Task: estimate the PET-MAD-S 1.6 (machine-learned potential) result for ZrHfSn (P4/nmm).
Answer: V/N 22.8 Å^3/atom